formula; case; functional; remark; E_ads of the molecule (negative = bound) [eV]
bare Cu(111); "tetrakis(dimethylamido)hafnium adsorbed on a full inhibitor layer of thiophene (bound by thiophene → C4H3S* + ½ H2; 4.7 per nm²), less one molecule per cell,, 1.48 nm² cell"; rev-vdW-DF2//r²SCAN+rVV10; not checked against measurements; -0.69
W (110), bare; "(cyclopentadienyl)trimethoxohafnium adsorbed on a full inhibitor layer of bis(dimethylamino)dimethylsilane (bound by SiMe2(NMe2)2 → SiC4H12N* + C2H6N*; 1.3 per nm²), simulation cell cross-section 1.48 nm²"; rev-vdW-DF2//r²SCAN+rVV10; not checked against measurements; -0.53
amorphous HfO2 with 6.7 OH per nm²; "trichloro(cyclopentadienyl)hafnium adsorbed on a full inhibitor layer of (dimethylamino)trimethylsilane (bound by SiMe3(NMe2) + H* → SiC3H9* + C2H7N; 2.5 per nm²), less one molecule per cell,, 1.19 nm² cell"; r²SCAN+rVV10; "not checked against measurements; includes a rearrangement of the surface; one patch of a glass that a learned potential made"; -1.28
Pt (111), bare; "HfCl4 adsorbed on a full inhibitor layer of 3-hexyne (bound by hexyne → C6H9* + ½ H2; 3.0 per nm²), simulation cell cross-section 1.67 nm²"; rev-vdW-DF2//r²SCAN+rVV10; not checked against measurements; -0.44
AlN(0001) fully covered by NH2 and NH3 in a 3:1 ratio, one per top Al site; bis(2,4-dimethylpentadienyl)ruthenium adsorbed, simulation cell cross-section 1.00 nm²; ωB97M-V//r²SCAN+rVV10; "not checked against measurements; the polar slab has an unscreened field"; -0.85
amorphous TiO2 with 4.1 OH per 100 Å² of surface; "tetrakis(dimethylamido)hafnium adsorbed on a full inhibitor layer of (dimethylamino)trimethylsilane (bound by SiMe3(NMe2) + H* → SiC3H9* + C2H7N; 3.4 per nm²), simulation cell cross-section 1.46 nm²"; rev-vdW-DF2//r²SCAN+rVV10; "not checked against measurements; one patch of a glass that a learned potential made"; -0.57
Ru (0001), bare; "bis(ethylcyclopentadienyl)ruthenium adsorbed on a full inhibitor layer of N,N-dimethylaniline (bound by PhNMe2 → C8H10N* + ½ H2; 1.9 per nm²), simulation cell cross-section 1.57 nm²"; rev-vdW-DF2//r²SCAN+rVV10; not checked against measurements; -0.73
Mo (110), bare; trimethylindium adsorbed, simulation cell cross-section 1.12 nm²; rev-vdW-DF2//r²SCAN+rVV10; this method missed its lab check on desorption; -0.56
OH- and NH-terminated β-Si3N4(0001) (6.0 OH/nm², 6.0 NH/nm²); bis(cyclopentadienyl)ruthenium adsorbed, simulation cell cross-section 1.50 nm²; r²SCAN+rVV10; "not checked against measurements; the slab has a lower form"; -0.68
amorphous SiO2 with 4.1 OH per nm²; GaCl3 adsorbed, 1.45 nm² cell; HSE06-D3(BJ)//r²SCAN+rVV10; "not checked against measurements; one patch of a glass that a learned potential made; the slab has a lower form"; -1.35
clean (100) surface of TiN; "bis(ethylcyclopentadienyl)ruthenium adsorbed on a full inhibitor layer of 3-hexyne (bound by hexyne → C6H9* + ½ H2; 2.8 per nm²), simulation cell cross-section 1.78 nm²"; rev-vdW-DF2//r²SCAN+rVV10; "not checked against measurements; its electronic state is in doubt"; -0.66
Si(100) (2×1) reconstructed surface with every dimer atom capped by one H; "HfCl4 adsorbed on a full inhibitor layer of butylphosphonic acid (bound by BuPO3H2 + H* → PC4H10O3* + H2; 5.1 per nm²), less one molecule per cell,, simulation cell cross-section 1.18 nm²"; r²SCAN+rVV10; not checked against measurements; -1.07
wurtzite-type CoO(0001) surface with a bridging OH coverage of 5.7 nm⁻² (model of the native oxide of Co); bis(ethylcyclopentadienyl)ruthenium adsorbed, simulation cell cross-section 1.40 nm²; optB88-vdW//r²SCAN+rVV10; "not checked against measurements; this method nearly closes the oxide's gap"; -1.11
amorphous Al2O3 with 7.2 OH per nm²; "bis(ethylbenzene)molybdenum adsorbed on a full inhibitor layer of aniline (bound by aniline + OH* → C6H6N* + H2O; 4.5 per nm²), less one molecule per cell,, 1.11 nm² cell"; HSE06-D3(BJ)//r²SCAN+rVV10; "not checked against measurements; one patch of a glass that a learned potential made; the slab has a lower form"; -0.97
Co (0001), bare; "MoO2Cl2 adsorbed on a full inhibitor layer of acetic acid (bound by AcOH → C2H3O2* + ½ H2; 6.8 per nm²), simulation cell cross-section 1.47 nm²"; r²SCAN+rVV10; "not checked against measurements; the adsorbed precursor is ionized, so this holds only at about one per cell"; -0.78
Cl-covered Si0.5Ge0.5(100)-(2×1) in which both atoms of every dimer carry one Cl each; BCl3 adsorbed, simulation cell cross-section 1.22 nm²; ωB97M-V//r²SCAN+rVV10; "not checked against measurements; one random arrangement of the alloy"; -0.29